DFT results

[r2SCAN+rVV10] HF-adsorbed rutile TiO2(110) (surface density 3.5 HF nm⁻², no preadsorbed species), 1.15 nm² cell (remark: a rebuilt layer, which a real surface needn't reach; from a provisional projection; sensitive to the slab's thickness): mean F-Ti ICOHP for added F bonded to 2 Ti = -3.22 eV, mean ICOBI per F–Ti bond, added F with 2 Ti neighbours = 0.38